We ran r2SCAN+rVV10 on one NO molecule in PSG with a 1:8 P:Si atomic ratio (modeled as Si32P4O74) (at one cell's bottleneck, in a ring of 6 Si, 2 P and 8 O atoms, centred 1.5 Å from the nearest atom of the undisturbed glass, closest contact N to O 2.16 Å, at the transition state) (remark: the glass is a bond-switching model; the search can miss sites where the gas takes an electron or reacts) and found that its maximum guest harmonic frequency in the frozen-host approximation is 1870 cm^-1, its 2nd highest harmonic vibrational wavenumber of the guest in the rigid glass is 320 cm^-1, its ω_harm of the guest (3rd highest mode, fixed host) is 270 cm^-1, its harmonic wavenumber ν̃ of the 4th highest guest mode in a rigid glass matrix is 200 cm^-1 and its harmonic wavenumber ν̃ of the 5th highest guest mode in a rigid glass matrix is 160 cm^-1.
We ran r2SCAN+rVV10 on one CO2 molecule in borosilicate glass with four B to 15 Si (modelled as Si30B8O72) (at one cell's lowest site, centred 2.85 Å from the nearest atom of the undisturbed glass, closest contact C to O 2.86 Å, at rest) (remark: the glass is a bond-switching model) and found that its harmonic wavenumber ν̃ of the 7th highest guest mode in a rigid glass matrix is 60 cm^-1, its harmonic wavenumber ν̃ of the 8th highest guest mode in a rigid glass matrix is 50 cm^-1 and its harmonic wavenumber ν̃ of the 9th highest guest mode in a rigid glass matrix is 40 cm^-1.
When one HCl molecule in normal-density SiO2 continuous random network generated by bond switching (at one cell's lowest site, centred 3.26 Å from the nearest atom of the undisturbed glass, closest contact H to O 2.01 Å, at rest) is calculated with r2SCAN+rVV10 (remark: the glass is a bond-switching model), the maximum guest harmonic frequency in the frozen-host approximation is 2780 cm^-1, the 2nd highest harmonic vibrational wavenumber of the guest in the rigid glass is 420 cm^-1, the ω_harm of the guest (3rd highest mode, fixed host) is 320 cm^-1, the harmonic wavenumber ν̃ of the 4th highest guest mode in a rigid glass matrix is 90 cm^-1, the harmonic wavenumber ν̃ of the 5th highest guest mode in a rigid glass matrix is 50 cm^-1 and the harmonic wavenumber ν̃ of the 6th highest guest mode in a rigid glass matrix is 40 cm^-1.
When one triplet O2 molecule in non-crystalline Na2Si2O5 (at one cell's lowest site, centred 2.8 Å from the nearest atom of the undisturbed glass, closest contact O to Na 2.62 Å, at rest) is calculated with r2SCAN+rVV10 (remark: a learned potential made the glass; the search can miss sites where the gas takes an electron or reacts), the maximum guest harmonic frequency in the frozen-host approximation is 1590 cm^-1, the 2nd highest harmonic vibrational wavenumber of the guest in the rigid glass is 150 cm^-1, the ω_harm of the guest (3rd highest mode, fixed host) is 110 cm^-1, the harmonic wavenumber ν̃ of the 4th highest guest mode in a rigid glass matrix is 100 cm^-1, the harmonic wavenumber ν̃ of the 5th highest guest mode in a rigid glass matrix is 80 cm^-1 and the harmonic wavenumber ν̃ of the 6th highest guest mode in a rigid glass matrix is 70 cm^-1.
When one triplet O2 molecule in non-crystalline Ga2O3 (at one cell's lowest site, centred 2.13 Å from the nearest atom of the undisturbed glass, closest contact O to O 2.50 Å, at rest) is calculated with r2SCAN+rVV10 (remark: a learned potential made the glass; bonds of the glass change; the search can miss sites where the gas takes an electron or reacts), the maximum guest harmonic frequency in the frozen-host approximation is 1590 cm^-1, the 2nd highest harmonic vibrational wavenumber of the guest in the rigid glass is 260 cm^-1, the ω_harm of the guest (3rd highest mode, fixed host) is 210 cm^-1, the harmonic wavenumber ν̃ of the 4th highest guest mode in a rigid glass matrix is 190 cm^-1, the harmonic wavenumber ν̃ of the 5th highest guest mode in a rigid glass matrix is 150 cm^-1 and the harmonic wavenumber ν̃ of the 6th highest guest mode in a rigid glass matrix is 120 cm^-1.
When one Ne atom in amorphous TiSi2O6 (at one cell's lowest site, centred 2.91 Å from the nearest atom of the undisturbed glass, closest contact Ne to O 3.11 Å, at rest) is calculated with r2SCAN+rVV10 (remark: a learned potential made the glass; bonds of the glass change; counted from a lower form of the glass), the maximum guest harmonic frequency in the frozen-host approximation is 70 cm^-1, the 2nd highest harmonic vibrational wavenumber of the guest in the rigid glass is 50 cm^-1 and the ω_harm of the guest (3rd highest mode, fixed host) is 50 cm^-1.
When one H2 molecule in non-crystalline Y2O3 (at one cell's bottleneck, in a ring of 4 Y and 4 O atoms, centred 1 Å from the nearest atom of the undisturbed glass, closest contact H to O 1.61 Å, at the transition state) is calculated with r2SCAN+rVV10 (remark: a learned potential made the glass; bonds of the glass change; for the intact gas, which may also react with the glass), the maximum guest harmonic frequency in the frozen-host approximation is 3840 cm^-1, the 2nd highest harmonic vibrational wavenumber of the guest in the rigid glass is 1320 cm^-1, the ω_harm of the guest (3rd highest mode, fixed host) is 830 cm^-1, the harmonic wavenumber ν̃ of the 4th highest guest mode in a rigid glass matrix is 740 cm^-1 and the harmonic wavenumber ν̃ of the 5th highest guest mode in a rigid glass matrix is 520 cm^-1.
When one He atom in amorphous SiO_x (x = 1.5) in a supercell of composition Si44O66 (at one cell's bottleneck, in a ring of 8 Si and 7 O atoms, centred 1.93 Å from the nearest atom of the undisturbed glass, closest contact He to O 2.25 Å, at the transition state) is calculated with r2SCAN+rVV10 (remark: the glass is a bond-switching model), the maximum guest harmonic frequency in the frozen-host approximation is 560 cm^-1 and the 2nd highest harmonic vibrational wavenumber of the guest in the rigid glass is 260 cm^-1.
We ran r2SCAN+rVV10 on one He atom in non-crystalline GeSe (at one cell's lowest site, centred 2.96 Å from the nearest atom of the undisturbed glass, closest contact He to Se 3.08 Å, at rest) (remark: a learned potential made the glass) and found that its maximum guest harmonic frequency in the frozen-host approximation is 210 cm^-1, its 2nd highest harmonic vibrational wavenumber of the guest in the rigid glass is 170 cm^-1 and its ω_harm of the guest (3rd highest mode, fixed host) is 120 cm^-1.
We ran r2SCAN+rVV10 on one CH4 molecule in non-crystalline As2Se3 (at one cell's lowest site, centred 3.05 Å from the nearest atom of the undisturbed glass, closest contact H to As 2.98 Å, at rest) (remark: a learned potential made the glass) and found that its harmonic wavenumber ν̃ of the 13th highest guest mode in a rigid glass matrix is 130 cm^-1 and its harmonic wavenumber ν̃ of the 14th highest guest mode in a rigid glass matrix is 110 cm^-1.
We ran r2SCAN+rVV10 on one HF molecule in non-crystalline GeSe2 (at one cell's lowest site, centred 3.02 Å from the nearest atom of the undisturbed glass, closest contact H to Se 2.25 Å, at rest) (remark: a learned potential made the glass) and found that its maximum guest harmonic frequency in the frozen-host approximation is 3480 cm^-1, its 2nd highest harmonic vibrational wavenumber of the guest in the rigid glass is 560 cm^-1, its ω_harm of the guest (3rd highest mode, fixed host) is 510 cm^-1, its harmonic wavenumber ν̃ of the 4th highest guest mode in a rigid glass matrix is 160 cm^-1, its harmonic wavenumber ν̃ of the 5th highest guest mode in a rigid glass matrix is 60 cm^-1 and its harmonic wavenumber ν̃ of the 6th highest guest mode in a rigid glass matrix is 50 cm^-1.
When one H2 molecule in amorphous WO3 (at one cell's lowest site, centred 2.89 Å from the nearest atom of the undisturbed glass, closest contact H to O 2.65 Å, at rest) is calculated with r2SCAN+rVV10 (remark: a learned potential made the glass; its cells are open ones, with large voids), the maximum guest harmonic frequency in the frozen-host approximation is 4340 cm^-1, the 2nd highest harmonic vibrational wavenumber of the guest in the rigid glass is 440 cm^-1, the ω_harm of the guest (3rd highest mode, fixed host) is 240 cm^-1, the harmonic wavenumber ν̃ of the 4th highest guest mode in a rigid glass matrix is 180 cm^-1 and the harmonic wavenumber ν̃ of the 5th highest guest mode in a rigid glass matrix is 130 cm^-1.